Compound, Space group, Functional, Result
monoclinic Li2CrS3, C2/c, r2SCAN, atomic volume 15.8 Å³ per atom
rhombohedral UOBr, R-3m, r2SCAN+rVV10, plasma frequency 0.36 eV; root-mean-square Fermi velocity 2.14 ×10⁵ m/s; smallest principal plasma frequency 0.01 eV; largest principal plasma frequency 0.43 eV; resistivity × MFP along the best axis 671 ×10⁻¹⁶ Ω m²